First-principles data

crystal; symmetry; theory; remark; result
CdCsAs; C2/m; r2SCAN; doubtful; harmonic mean of the directional hole effective masses 0.414 m_0
YCsTe₂; R3m; TASK; -; harmonic mean of the directional hole effective masses 0.509 m_0
Zn₂SrCs₂Se₂S₂; C2/m; PBEsol; -; "harmonic mean of the directional hole effective masses 0.662 m_0; Voigt–Reuss–Hill shear modulus 16.16 GPa; E_VRH 40.58 GPa; highest phonon frequency at q = 0 for the cell used in the calculation 311.8 1/cm; formation energy referenced to the C2/m phases of Cs₂SrZn₂Se₄ and Cs₂SrZn₂S₄ -6.941 meV per atom; Poisson's ratio (Hill) 0.256"
Cs3La3TeS5; Cm; r2SCAN; doubtful; harmonic mean of the directional hole effective masses 1.505 m_0